DFT results

Task: estimate the HSE06 hybrid DFT result for tristrontium silicate in P4/ncc (wavelength: 405).
Answer: HSE06 refractive index at 405 nm 1.78 and HSE06 birefringence at 405 nm 0.006